According to DFT-r2SCAN, the rubidium mercury aluminum fluoride RbHgAlF6 (P312, trigonal) has a formation energy of -2.94 eV/atom.
At the DFT-r2SCAN level, ZnHgSe2 (Cmmm) shows a formation energy of -0.49 eV/atom.
At the mBEEF level, CsClF6 (R-3m, rhombohedral) shows a formation energy of -1.29 eV/atom.
According to DFT-PBEsol, the cobalt palladium arsenide CoPdAs (F-43m, cubic) has a formation energy of -0.16 eV/atom.
According to rMS-RPBEl, Ge5C (P21) (remark: doubtful: it includes the strain energy of another functional's geometry) has a formation energy of 0.51 eV/atom.
According to r²SCAN+rVV10, CdB2GeO6 (R-3, rhombohedral) has a formation energy of -2.19 eV/atom.
At the DFT-PBEsol level, the Ca-Cu-Au-Bi compound Ca6CuAu2Bi3 (Immm, orthorhombic) shows a formation energy of -0.71 eV/atom.
According to r²SCAN+D4, LuAuSSe (R-3m) has a formation energy of -1.22 eV/atom.
At the r²SCAN+SOC level, the Ca-Cu-Ag compound Ca10CuAg (I4/mmm, tetragonal) shows a formation energy of -0.04 eV/atom.
At the vdW-DF-cx level, the Sr-Ru-Ga compound Sr2RuGa (R3m, rhombohedral) shows a formation energy of -0.19 eV/atom.
According to PET-OMat-S (machine-learned potential), Be2Zn4Se2TeS3 (Cm, monoclinic) has a formation energy of -0.71 eV/atom.
According to r²SCAN+rVV10, the La-Ca-Ni compound La2CaNi2 (Cmmm, orthorhombic) has a formation energy of -0.19 eV/atom.